{"formula": "NiFe", "case": "(110)-cut slab, about 9 Å thick ({100} on the underlying cubic axes), with Cu for the outermost Fe", "xc": "optB86b-vdW", "work function [eV]": 4.90}
{"formula": "trigonal Si3GeSn2(11-20)", "sg": "#156", "case": "4.1 Å film, hydrogen-capped", "xc": "PET-OMAD-S (machine-learned potential)", "surface energy relative to the bulk and H2 molecules [J/m²]": 0.154}
{"formula": "monoclinic TaNbP2", "sg": "#7", "xc": "DFT (PBEsol)", "volume [Å³/atom]": 15.5}
{"formula": "tetragonal Zr2N(0 0 1)", "sg": "#136", "case": "6.6 Å film", "xc": "vdW-DF-cx", "work function [eV]": 3.19}
{"formula": "HgZnS2", "sg": "R3m", "case": "(11-20) surface, 7.9 Å film", "xc": "AM05", "surface energy [J/m2]": 0.31}
{"formula": "rhombohedral LiVF3", "sg": "#161", "xc": "WC", "largest spin moment on one atom [μB]": 2.578}
{"formula": "Bi2Sc3InSb2Te12", "case": "two-dimensional crystal", "xc": "PET-MAD-S 1.6 (machine-learned potential)", "formation energy [eV/atom]": -0.68}
{"formula": "monoclinic Ta2NbTe6", "sg": "#12", "xc": "DFT (PBEsol)", "density of states within about 0.4 eV of the Fermi level [states/eV per atom]": 0.390}
{"formula": "tetragonal ZrTiC2(1 1 0)", "sg": "#123", "case": "9.1 Å film", "xc": "DFT (r2SCAN)", "remark": "doubtful: it includes the strain energy of another functional's geometry", "surface energy [J/m2]": 1.58}
{"formula": "rhombohedral Ga3Al2As3Sb2(11-20)", "sg": "#160", "case": "6.2 Å film", "xc": "PBE+D3(BJ)", "ionization potential [eV]": 4.84}
{"formula": "hexagonal ReRuB4", "sg": "#187", "case": "neutral rhenium vacancy (V_{Re}), 24-atom cell", "xc": "r2SCAN+rVV10", "density of states within about 0.4 eV of the Fermi level [states/eV per atom]": 0.302}
{"formula": "CsCl-type ScCd(1 1 0)", "case": "14.8 Å film", "xc": "PET-MAD-S 1.6 (machine-learned potential)", "surface energy [J/m2]": 1.24}
{"formula": "orthorhombic PdSi(0 0 1)", "case": "12.1 Å film", "xc": "DFT (PBEsol)", "remark": "doubtful: it includes the strain energy of another functional's geometry", "surface energy [J/m2]": 1.82}
{"formula": "cotunnite-type CaH2", "sg": "#62", "case": "neutral hydrogen vacancy (V_{H}) (11-fold site), 48-atom cell, H-rich", "xc": "DFT (PBE)", "formation energy [eV]": 1.15}
{"formula": "orthorhombic K2PbPBr", "sg": "#65", "xc": "SevenNet-l3i5 (machine-learned potential)", "remark": "doubtful: it relaxed to a cell whose proportions differ from the given one's by over 8%", "highest zone-centre vibration of the computed cell [cm⁻¹]": 227.9}
{"formula": "tetragonal NbC", "sg": "#139", "case": "neutral carbon vacancy (V_{C}), under +1.6% of biaxial strain in the (001) plane, 32-atom cell, C-rich", "xc": "DFT (PBE)", "remark": "doubtful: it includes the strain energy of another functional's geometry", "formation energy [eV]": 0.24}
{"formula": "cubic ZnTe", "sg": "#216", "experimental value": "a = 6.088 Å, density 5.51 g/cm³ (300 K)", "xc": "DFT (PBEsol)", "lattice constant a [Å]": 6.054, "density [g/cm³]": 5.777, "mean distance to the nearest neighbour [Å]": 2.621, "shortest distance between two atoms [Å]": 2.621}
{"formula": "4H-Ag", "sg": "#194", "xc": "PW91", "density of states within about 0.2 eV of the Fermi level [states/eV per atom]": 0.264, "mean Fermi velocity [10⁵ m/s]": 13.97}
{"formula": "rhombohedral AuAg(11-20)", "sg": "#166", "case": "7.3 Å film", "xc": "DFT (PBE)", "surface energy [J/m2]": 0.89}
{"formula": "rhombohedral InGaZnO4", "sg": "#160", "case": "substitutional lead on the gallium site (Pb_{Ga}), 1 in 4", "xc": "DFT (PBE)", "substitution energy [eV]": 3.63}
{"formula": "tetragonal NiCoPd6", "sg": "#123", "xc": "DFT (PBEsol)", "density of states within about 0.4 eV of the Fermi level [states/eV per atom]": 1.468, "spin polarisation near the Fermi level [%]": -46.84, "largest spin moment on one atom [μB]": 2.037}
{"formula": "tetragonal CsTlClI(1 1 0)", "sg": "#99", "case": "10.5 Å film", "xc": "DFT (PBE)", "electron affinity [eV]": 2.11}
{"formula": "tetragonal MgAl2S2Se2", "sg": "#109", "case": "substitutional chlorine on the sulfur site (Cl_{S}), 25% Cl", "xc": "DFT (PBE)", "calculated widest gap near the Fermi level [eV]": 1.650, "calculated gap between filled and empty levels [eV]": 0.000}
{"formula": "α-Si3N4", "case": "substitutional gallium on the silicon site (Ga_{Si}) (site 2 of 2), 1 in 12", "xc": "DFT (PBE)", "lattice constant a [Å]": 7.912, "lattice constant c [Å]": 5.664, "mean distance from the doped site to its 4 nearest neighbours [Å]": 1.892, "change in volume per atom [%]": 2.431}